Simulation summary

r²SCAN+rVV10 with HSE06 band edges gives Ir at the B position in h-BN [P6₃/mmc] (optimal growth conditions for doping, Ir at 0 eV and B at -1.77 eV on a chemical-potential scale where the pure elements are 0) (remark: a lower state may be missing; not converged with the cell's size; not checked against measurements) a formation energy with Fermi level at valence band top (charge -2) of 14.97 eV.